formula & symmetry & case & observed & method & result \\
\hline
Ca2AgNi2V3O12 & No. 14 & temperature: 300 & - & r²SCAN+U & share of the heat-carrying phonons' scattering that is by four-phonon collisions at 300 K by the Boltzmann equation in r2SCAN+U 18.0 %; free path beyond which half of the heat is carried at 300 K by the Boltzmann equation in r2SCAN+U 3.0 nm \\
Ca2OBr2 & No. 62 & - & - & HSE06 & calculated least direct gap 5.26 eV \\
γ-CuI & - & - & formation enthalpy -16.26 kcal/mol, or -0.3526 eV/atom (from solid iodine) & HSEsol & energy of formation -0.36 eV/atom \\
Fe7Ge3S13 & No. 9 & - & - & r²SCAN & largest atomic moment 3.26 μB; magnetisation 0.09 T; lead of parallel spins over the best other order -96 meV per magnetic atom \\
CaSn(CO3)2 & No. 1 & - & - & HSE06 & net moment 0.00 μB/atom \\
HfRhSi & P-62m & - & - & PBEsol & energy of formation -1.09 eV/atom \\
Na4Pd2O & I4/mmm & (103) surface & - & r²SCAN & work function 2.47 eV \\
Ga3N2O2F11 & P-1 & (001) surface & - & r²SCAN+rVV10 & surface energy 0.14 J/m2 \\